Formula & Symmetry & Functional & Result & experiment \\
\hline
TlMnSnBr$_6$ & P312, no. 149 & r²SCAN+U+rVV10 shifted to the HSE06 gap & long-wavelength refractive index 2.24; ion-clamped dielectric constant 5.03; refractive index n (λ = 589 nm) 2.16; optical anisotropy Δn in the long-wavelength limit 0.088; birefringence (λ = 589 nm) 0.111; lowest photon energy with direct absorption coefficient α$_{dir}$ ≥ 1 μm⁻¹ 0.90 eV & - \\
C$_{11}$H$_{16}$Cl$_3$N$_3$OV & P2$_1$, no. 4 & r²SCAN+rVV10 shifted to the HSE06 gap & long-wavelength refractive index 1.70; ion-clamped dielectric constant 2.88; refractive index n (λ = 589 nm) 1.72; optical anisotropy Δn in the long-wavelength limit 0.099; birefringence (λ = 589 nm) 0.105; Abbe number 41 & - \\
C$_8$H$_{15}$NO$_6$ & P1, no. 1 & r²SCAN+rVV10 shifted to the HSE06 gap & long-wavelength refractive index 1.57; ion-clamped dielectric constant 2.46; refractive index n (λ = 589 nm) 1.58; optical anisotropy Δn in the long-wavelength limit 0.094; birefringence (λ = 589 nm) 0.100; Abbe number 62 & - \\
ordered Hf$_{0.5}$Zr$_{0.5}$PtSn & Pm, no. 6 & r²SCAN shifted to the HSE06 gap & long-wavelength refractive index 3.85; ion-clamped dielectric constant 14.8; refractive index n (λ = 589 nm) 4.96; optical anisotropy Δn in the long-wavelength limit 0.001; birefringence (λ = 589 nm) 0.004; lowest photon energy with direct absorption coefficient α$_{dir}$ ≥ 1 μm⁻¹ 2.18 eV & - \\
Rb$_4$TlI$_5$ & Immm, no. 71 & r²SCAN+rVV10 shifted to the HSE06 gap & long-wavelength refractive index 1.82; ion-clamped dielectric constant 3.32; refractive index n (λ = 589 nm) 1.88; optical anisotropy Δn in the long-wavelength limit 0.014; birefringence (λ = 589 nm) 0.024; Abbe number 19 & - \\
NH6AsO4 & I-42d & r²SCAN shifted to the HSE06 gap & long-wavelength refractive index 1.58; ion-clamped dielectric constant 2.49; refractive index n (λ = 589 nm) 1.59; optical anisotropy Δn in the long-wavelength limit 0.018; birefringence (λ = 589 nm) 0.018; Abbe number 61 & refractive index = 1.572 (at 656.3 nm, in the basal plane) \\
K$_2$Sn(SH)$_6$ & R-3, no. 148 & r²SCAN+rVV10 shifted to the HSE06 gap & long-wavelength refractive index 1.97; ion-clamped dielectric constant 3.89; refractive index n (λ = 589 nm) 2.04; optical anisotropy Δn in the long-wavelength limit 0.035; birefringence (λ = 589 nm) 0.039; Abbe number 18 & - \\
Na6PbBr8 & Fm-3m & r²SCAN shifted to the HSE06 gap+SOC & long-wavelength refractive index 1.83; ion-clamped dielectric constant 3.36; refractive index n (λ = 589 nm) 1.89; Abbe number 19; lowest photon energy with direct absorption coefficient α$_{dir}$ ≥ 1 μm⁻¹ 4.13 eV; calculated offset of the absorption onset above the band gap 0.34 eV & - \\